Computed values

HSE06 (relaxed in HSE06) run on substitutional H on an O site (H_O) in low-density amorphous InGaZnO4 (5.53 g/cm³), 22 sampled electron trap sites, EF at the CBM (remark: a learned potential made the glass; not checked against measurements) finished: percentage of sites with q = +1 as the lowest-energy charge state = 95 %, percentage of sites with q = -1 as the lowest-energy charge state = 5 %
DFT (PBEsol) run on monoclinic P21/c phase of Hf0.5Zr0.5O2 with 1.56% uncompensated vacancies on the O sublattice, epitaxially strained to the (111) plane of the polar phase at 0% biaxial strain, in its own lowest-energy orientation, single Hf16Zr16O63 SQS (remark: not checked against measurements; the monoclinic phase is strongly distorted) finished: theoretical band gap (counting any defect levels) = 1.4 eV
DFT (PBEsol) run on CaNi2P2 [I4/mmm] (remark: not checked against measurements) finished: combined area of the spin-up and spin-down Fermi surfaces = 25.3 Å⁻², average carrier speed at the Fermi level = 5.42 ×10⁵ m/s, N(EF) = 0.410 states/(eV atom)
dielectric-dependent range-separated hybrid r2SCAN run on substitutional selenium on the tungsten sublattice of an unsupported 2H-WSe2 monolayer at 4% tensile biaxial strain (remark: such values missed their lab check) finished: ε(0/+) − Ev = 0.33 eV, Ec − ε(0/+) = 1.62 eV, defect level ε(+1/0) with respect to the vacuum level = -5.51 eV, ε(−/0) − Ev = 1.55 eV, Ec − ε(−/0) = 0.40 eV, defect level ε(0/-1) with respect to the vacuum level = -4.29 eV
rev-vdW-DF2//r2SCAN+rVV10 run on bare Ru(0001), isopropoxodimethylaluminium adsorbed on a full inhibitor layer of acetic acid (bound by AcOH → C2H3O2* + ½ H2; 7.6 per nm²), 1.57 nm² cell (remark: not checked against measurements; the inhibitors move aside, over an unknown barrier) finished: E_ads of the molecule (negative = bound) = -0.83 eV
r2SCAN-D4//ωB97X-D3(BJ) run on reaction FeCl2(g) + e⁻ → FeCl(g) + Cl⁻(g) (remark: not checked against measurements; a ground state's spin is unsure) finished: thermodynamic threshold energy at 0 K = 1.17 eV
DFT (r2SCAN) run on amorphous Ta50C25N25 with one added Sn atom, initially placed in the largest voids and relaxed, averaged over sites (remark: a learned potential made the glass) finished: QB(Sn), relaxed site = -0.24 e, volume of the Bader basin of Sn at its resting site = 20.7 Å³, Sn magnetic moment at the energy minimum = 0.0 μB, dNN of Sn at its relaxed site = 2.40 angstrom
r2SCAN+rVV10//rev-vdW-DF2 run on W(cyclo[CCHCHCHCH])Cp adsorbed on W(110) (remark: the same calculation in rev-vdW-DF2 missed its lab check) finished: energy of formation from W(s), CH4(g) and H2(g) = 9.36 eV
r2SCAN+rVV10 run on amorphous Si3N4, surface groups: 4.3 NH2/nm² + 4.3 NH/nm², butanal adsorbed, surface cell area 1.16 nm² (remark: one patch of a glass that a learned potential made; the slab has a lower form) finished: change in the surface-normal dipole moment per cell on adsorption, positive if its positive end is on the vacuum side = 0.11 e Å, ZPE correction to E_ads = 0.04 eV, entropy of adsorption in the harmonic approximation at 250 °C and 1 bar = -167 J/(mol K)
DFT (PBEsol) run on monoclinic (P21/c) HfO2 with Sc on 6.25% of the cation sites and W on 3.12% of the cation sites, stress-free, one quasi-random Hf29Sc2WO64 cell finished: average low-frequency dielectric constant at constant strain = 18.8, smallest principal value of εr^S (static) = 15.3, intermediate principal clamped static permittivity ε^S = 19.5, maximum principal static dielectric constant, strain-clamped = 21.7
RPBE//r2SCAN+rVV10 run on 4H-SiC(0001), with one H on each top Si atom, after replacing 3.1 H per nm² by F, 0.98 nm² supercell (remark: on the hexagonally stacked one of this polytype's two terraces; r2SCAN+rVV10 missed its lab check on level shifts) finished: vacuum level offset between the modified and unmodified surfaces (modified minus unmodified), referenced to the bulk-like region of the slab = 0.53 eV
r2SCAN ΔSCF on r2SCAN+rVV10 geometries run on Cl-terminated Si(100)-(2×1) (one Cl per dimer atom), O atom (in Cl2MoO2; bonded to Mo) of reacted MoO2Cl2 (turned into Cl3MoO2 (with Cl from the slab, on Si)), areal coverage of 0.85 per square nanometer (remark: not checked against measurements; other products may be lower) finished: O 1s initial-state shift vs. Mo-bound O in MoO2Cl2(g) = 0.84 eV